First-principles data

r2SCAN meta-GGA run on hexagonal Y5Sn3P (space group P63/mcm) finished: phosphorus 3p occupation number per atom = 3.8, P 3p-band center vs. EF (occupied states) = -2.84 eV